Computed values

Formula	Symmetry	System	Method	Remark	Result	experimental value
AlCuMgTe$_4$Zn	I$\bar{4}$, No. 82	-	PBEsol+U	-	hole mass (harmonic mean over directions) 0.343 m_e; energy of mixing from CuZn2AlTe4 and CuMg2AlTe4 in the I-42m structure 1.990 meV/atom	-
LaZr3N4	Pm-3m	-	GGA-PBEsol	-	lowest optical phonon at the zone centre (negative if imaginary) 86.96 cm⁻¹	-
Br$_4$LiRu	I$\bar{4}$, No. 82	-	HSE	-	volume 34 Å³/atom	-
Ta$_3$Tl	P4/mmm, No. 123	-	HSE	without LO-TO splitting	highest zone-center phonon 186 cm-1	-
F$_6$NiTa	Fm$\bar{3}$m, No. 225	-	PET-OMat-S (machine-learned potential)	-	volume 18 Å³/atom	-
Ga$_2$O$_4$Sr	P2$_1$, No. 4	-	GGA-PBEsol	-	static dielectric constant 10	Ga2O4Sr (P21/c): static permittivity 9.2 (ceramic, microwave frequency, sintered at 1275 C)
Al$_3$AsInP$_3$	Pmm2, No. 25	biaxial ε$_∥$ = +0.75%, (001) plane	SevenNet-l3i5 (machine-learned potential)	-	volume 23 Å³/atom	-
Ba$_2$O$_4$Sc	I4/mmm, No. 139	-	r²SCAN	-	formation energy -3.0 eV/atom	-
Co$_4$NiPt	P6/mmm, No. 191	under 3 GPa pressure	BLYP	-	magnetic moment 1.3 μB/atom	-
MgCdZn2S4	I-42m	-	PET-OMAD-S+D3(BJ) (machine-learned potential)	without LO-TO splitting	highest zone-center phonon 390 cm-1	-
BaN$_4$SrTi$_2$	P4mm, No. 99	-	GGA-PBEsol	-	elastic Debye temperature 422.0 K	-
GaInS$_6$Zn$_3$	R3m, No. 160	-	GGA-PBEsol	-	elastic constant C44 23.63 GPa; Poisson's ratio (Hill average) 0.333; longitudinal speed of sound in a polycrystal 4.954 km/s; transverse speed of sound in a polycrystal 2.482 km/s; elastic Debye temperature 304.6 K	-